Computed values

At the rev-vdW-DF2 level, an ordered monolayer of the alkene C8H7F9 (Si-H* + R-CH=CH2 → Si-CH2CH2R*, R = 1H,1H,2H,2H-perfluorohexyl) on H-passivated Si(100)-2×1 surface with H–Si–Si–H dimers (3.38 molecules per nm², 2 per cell) (remark: this kind of calculation missed its lab check; such tilts were far too large) shows an average tilt of the tails away from the perpendicular to the surface of 40.5 °.